Ac₂Te₃S₂ (space group Cmmm, no. 65) / DFT (r2SCAN) / G-modulus: 23 GPa / E: 57 GPa
CoSbSe (space group P2₁3, no. 198) / DFT (r2SCAN) / G-modulus: 85 GPa / E: 202 GPa
LuBiSe₂ (space group R-3m, no. 166) / r²SCAN+rVV10 / G-modulus: 17 GPa / E: 46 GPa
AgCuIn2S4 (space group P21) / DFT (r2SCAN) / G-modulus: 21 GPa / E: 56 GPa